{"formula": "Mo₂WZrS₈", "sg": "P6̄m2", "xc": "GFN1-xTB (tight binding)", "remark": "doubtful: the cell's symmetry or starting geometry may have kept it from a lower structure", "electronic DOS in a window of about ±0.4 eV centered on the Fermi energy [states/eV per atom]": 0.194}
{"formula": "Hf3PtS4Te4", "sg": "P2/m", "case": "sheet, 1 layer", "xc": "r²SCAN+D3(BJ)-ATM", "cleaving energy [J/m²]": 0.23}
{"formula": "Cu₄MgCa₂Si₃", "sg": "P4̄m2", "xc": "r²SCAN+SOC", "electronic DOS in a window of about ±0.4 eV centered on the Fermi energy [states/eV per atom]": 0.366}
{"formula": "RuCaBN", "sg": "P4/nmm", "case": "(100) face, 7.1 Å film", "xc": "HSEsol", "remark": "doubtful: it includes the strain energy of another functional's geometry", "surface formation energy [J/m²]": 1.85}
{"formula": "CuPt₃La₄", "sg": "Pmm2", "xc": "EV93", "electronic DOS in a window of about ±0.4 eV centered on the Fermi energy [states/eV per atom]": 0.821}
{"formula": "SnMgSr₂", "sg": "Fm3̄m", "case": "(110) face, 14.2 Å film", "xc": "r²SCAN+D3(BJ)-ATM", "electron work function [eV]": 3.12}
{"formula": "NbIr", "sg": "P4/mmm", "case": "(101) surface, 4.6 Å film", "xc": "rVV10", "remark": "doubtful: it includes the strain energy of another functional's geometry", "surface formation energy [J/m²]": 2.31}
{"formula": "CrBaP₂O₇", "sg": "P1̄", "case": "Au dopant on a Cr site (Au_Cr), 1 in 4", "xc": "PBEsol", "total magnetization of the cell [μB]": 11, "largest local spin magnetic moment μ_spin [μB]": 3.221}
{"formula": "La2FeZnC", "sg": "P4/mmm", "xc": "HSE06", "C33 [GPa]": 296.6, "C44 [GPa]": 29.82, "Voigt-Reuss-Hill Poisson ratio ν_VRH": 0.277}
{"formula": "Mg5La2Y", "sg": "I4/mmm", "case": "(110) surface, 5.2 Å film", "xc": "HSE06", "electron work function [eV]": 3.35}
{"formula": "RhPt5In2", "sg": "Pbam", "xc": "rev-vdW-DF2", "electronic DOS in a window of about ±0.4 eV centered on the Fermi energy [states/eV per atom]": 0.796}
{"formula": "FeTeO3F", "sg": "P21/c", "case": "(001) surface, 6.2 Å film", "xc": "HSE06", "remark": "not the ground state", "EA [eV]": 3.63}